Simulation summary

With PET-MAD-S 1.6 (machine-learned potential), we obtain for the (001) surface of Pd6Au5Ag in P2/m (13.7 Å film) a surface energy per unit area of 1.2 J/m2.
With DFT-r2SCAN, we obtain for ZrTi2VN4 in F222 an average DOS within approximately ±0.4 eV of the Fermi level of 0.384 states/eV per atom and a maximum spin magnetic moment on a single atom of 1.848 μB.
Calculations on Al5GeIn6P10Sb2 in P3m1 (mid pair) with DFT (LDA) yield an average DOS within approximately ±0.4 eV of the Fermi level of 0.131 states/eV per atom.
Calculations on a (010)-oriented surface of Mo4V in C2/m (t_film = 6.6 Å) with rMS-RPBEl yield an average DOS within approximately ±0.2 eV of the Fermi level of 1.080 states/eV per atom.